a-HfO2 (6.7 OH/nm²), reaction [C6H6N]* + Hf(NO3)4 → NO3* + [C6H6N]Hf(NO3)3 at a full inhibitor layer of aniline (bound by aniline + OH* → C6H6N* + H2O; 4.2 per nm²), less one molecule per cell,, 1.19 nm² cell | r2SCAN+rVV10 (remark: not checked against measurements; in the adsorbed product the ligand only bridges to the surface; one patch of a glass that a learned potential made) | E(adsorbed products) − E(separated reactants) -0.70 eV
bare TiN(100) slab, reaction [C4H7O2]* + Mo(CO)6 → [C4H7O2]Mo(CO)5* + CO at a full inhibitor layer of butanoic acid (bound by nPrCOOH → C4H7O2* + ½ H2; 5.6 per nm²), 1.78 nm² cell, gas at 10 Pa | transition-state theory on rev-vdW-DF2//r2SCAN+rVV10 (remark: not checked against measurements; from a constrained structure, not a true saddle; the final products' energy is unknown; with estimated vibrations) | log10 of the net rate per site in s⁻¹ at 150 °C, for this reaction in the absence of competing ones -74.1 | log10 of the net rate per site in s⁻¹ at 250 °C, for this reaction in the absence of competing ones -60.3 | log10 of the net rate per site in s⁻¹ at 350 °C, for this reaction in the absence of competing ones -50.9
amorphous SiO2 carrying chemisorbed O-Co(C5H5)* (from CoCp2 + O-H*, CpH eliminated), 4.1 OH per nm², reaction Co(C5H5)* + H2 → CoH* + CpH, 1.45 nm² cell | r2SCAN+rVV10 (remark: not checked against measurements; a spin crossing wasn't calculated; one patch of a glass that a learned potential made; the precursor's own reaction is doubtful; the slab has a lower form) | activation barrier from the adsorbed state 0.77 eV | ETS relative to the separated reactants 0.27 eV